Computed values

## Sn substituted at the Ti position in non-crystalline Ti42Si8N50, averaged over sites
RPBE on r2SCAN geometries results
remark: not checked against measurements; a learned potential made the glass
formation energy of the substitutional atom, bulk Sn and Ti references: 4.22 eV

## Rh substituted at the W position in non-crystalline WSi2, averaged over sites
r2SCAN results
remark: not checked against measurements; a learned potential made the glass
formation energy of the substitutional atom, bulk Rh and W references: -0.94 eV

## Al/Ru-terminated RuAl(110) with one outermost Al atom replaced by Si
BEEF-vdW on rescaled rev-vdW-DF2 geometries results
remark: the same calculation in rev-vdW-DF2 missed its lab check on pure metals
E_sub (Si replacing Al, solid Si and Al as references): -0.40 eV
ΔE_seg (this site minus the equivalent site at 4.2 Å depth): -0.07 eV

## single nickel atom substituted into the rhodium lattice 4.0 Å beneath the (110) face
r2SCAN+rVV10 on rescaled rev-vdW-DF2 geometries results
remark: the same calculation in rev-vdW-DF2 missed its lab check on pure metals
substitutional formation energy referenced to ferromagnetic solid Ni and to solid Rh: 0.22 eV
ΔE_seg (this site minus the equivalent site at 5.2 Å depth): 0.02 eV